- monoclinic Cd2MgWO6 [P2_1/c]: HSE06 E_onset (α = 10 μm⁻¹) 4.418 eV, reflectivity R(λ = 589 nm) 14.94 %, n at 589 nm 2.260, k (589 nm) 0.000, n at 193 nm 1.536, k (193 nm) 1.158
- Sr2AgO2I [R-3m]: DD-r²SCANH E_onset (α = 10 μm⁻¹) 4.928 eV, reflectivity R(λ = 589 nm) 10.11 %, n at 589 nm 1.932, k (589 nm) 0.000, n at 193 nm 2.227, k (193 nm) 0.906
- orthorhombic BaSnO2 [Pmmn]: r²SCAN+rVV10 E_onset (α = 10 μm⁻¹) 1.614 eV, reflectivity R(λ = 589 nm) 10.13 %, n at 589 nm 1.858, k (589 nm) 0.318, n at 193 nm 1.969, k (193 nm) 1.023
- trigonal magnesium hexafluorogermanate [P-31c], on the lattice of MgTiF6: MN12-SX E_onset (α = 10 μm⁻¹) 9.018 eV, reflectivity R(λ = 589 nm) 2.374 %, n at 589 nm 1.364, k (589 nm) 0.000, n at 193 nm 1.426, k (193 nm) 0.000
- tetragonal Rb2SnH5F [I4mm], +2.25% uniaxial strain along [100], other dimensions held: r2SCAN E_onset (α = 10 μm⁻¹) 4.989 eV, reflectivity R(λ = 589 nm) 7.153 %, n at 589 nm 1.730, k (589 nm) 0.000, n at 193 nm 2.220, k (193 nm) 0.817
- Ge2PN3 [P21]: GW (G₀W₀@HSE06) E_onset (α = 10 μm⁻¹) 2.937 eV, reflectivity R(λ = 589 nm) 26.20 %, n at 589 nm 3.097, k (589 nm) 0.000, n at 193 nm 2.490, k (193 nm) 1.719
- orthorhombic BeMg2Te3 [Cmc2_1]: r2SCAN E_onset (α = 10 μm⁻¹) 3.842 eV, reflectivity R(λ = 589 nm) 19.50 %, n at 589 nm 2.582, k (193 nm) 2.414
- orthorhombic C2N2Te [Cmce]: PBEsol0 E_onset (α = 10 μm⁻¹) 5.737 eV, reflectivity R(λ = 589 nm) 8.102 %, n at 589 nm 1.796, k (589 nm) 0.000, n at 193 nm 2.498, k (193 nm) 0.598
- tetragonal AgSbF4 [P4/mmm]: LAK E_onset (α = 10 μm⁻¹) 4.436 eV, reflectivity R(λ = 589 nm) 9.517 %, n at 589 nm 1.892, k (589 nm) 0.000, n at 193 nm 1.498, k (193 nm) 1.046
- Be8CoIrAl2 [P-4m2], at 6 GPa: TASK E_onset (α = 10 μm⁻¹) 1.214 eV, reflectivity R(λ = 589 nm) 44.75 %, n at 589 nm 4.553, k (589 nm) 1.458, n at 193 nm 2.279, k (193 nm) 2.540
- trigonal CaTiAs2O8 [P-3]: PBEsol E_onset (α = 10 μm⁻¹) 3.277 eV, reflectivity R(λ = 589 nm) 14.63 %, n at 589 nm 2.239, k (589 nm) 0.001, n at 193 nm 1.757, k (193 nm) 0.739
- SrN6 [P21/m], +1.5% uniaxial strain along [100]: LAK E_onset (α = 10 μm⁻¹) 4.821 eV, reflectivity R(λ = 589 nm) 11.43 %, n at 589 nm 2.022, k (589 nm) 0.000, n at 193 nm 1.370, k (193 nm) 2.693